Calculated properties

## a free-standing (011) film of 8 cation layers cut from polar orthorhombic (Pca21) HfO2, polar axis c, with 1 × (O replaced by 2 Cl) on each face per 37 Å² cell
r2SCAN+rVV10 results
remark: not checked against measurements; it may have no barrier to the lower form; only metastable
fraction of the bulk polar displacement present at the slab centre, along the bulk polar direction: 46 %
in-plane polar displacement of cations relative to anions at the film centre (magnitude): 0.130 Å
polar shift of the cation sublattice against the anion sublattice at the slab center, toward the positive face: 0.057 Å

## slab model of the orthorhombic Pca21 ZrO2 (111) surface (free-standing, 10 cation layers), polarization along c, per 46 Å² cell: 4 H2O on each side, 1 H⁺ removed from the positive side and added to the negative side
r2SCAN+rVV10 results
remark: not checked against measurements
fraction of the bulk polar displacement present at the slab centre, along the bulk polar direction: 103 %
in-plane polar displacement of cations relative to anions at the film centre (magnitude): 0.237 Å
polar shift of the cation sublattice against the anion sublattice at the slab center, toward the positive face: 0.181 Å

## slab model of the orthorhombic Pca21 Hf0.5Zr0.5O2 (011) surface (free-standing, 8 cation layers), c-axis polarization, alternating hafnium and zirconium planes, H2O uptake of 4 per 37 Å² per side
r2SCAN+rVV10 results
remark: not checked against measurements
fraction of the bulk polar displacement present at the slab centre, along the bulk polar direction: 67 %
in-plane polar displacement of cations relative to anions at the film centre (magnitude): 0.202 Å
polar shift of the cation sublattice against the anion sublattice at the slab center, toward the positive face: 0.071 Å